Computed values

LDA run on CrRh6Pd (P4/mmm) (remark: doubtful) finished: net magnetic moment = 0.1 μB per atom
PBEsol run on V2TiO5 (Cmcm), (001)-oriented surface, 9.7-Å-thick slab finished: net magnetic moment = 0.5 μB per atom
r2SCAN run on Co2Pd2PtMn4 (C2/m) finished: net magnetic moment = 2.1 μB per atom
PBEsol run on UCu2As2 (P-3m1), (11-20)-oriented surface, 6.0-Å-thick slab finished: net magnetic moment = 0.4 μB per atom
PBEsol run on La3Fe2N3P2 (I4/mmm), (100) surface, 3.8 Å film finished: net magnetic moment = 0.2 μB per atom
PBEsol run on V3SeS3 (Cm) finished: net magnetic moment = 0.3 μB per atom
WC run on CoFe, (110) film, about 8 Å thick finished: net magnetic moment = 2.2 μB per atom
r2SCAN run on Ru4Co, (0001) thin film, ~11 Å slab cut parallel to the {111} planes of the cubic parent structure (remark: doubtful) finished: net magnetic moment = 0.4 μB per atom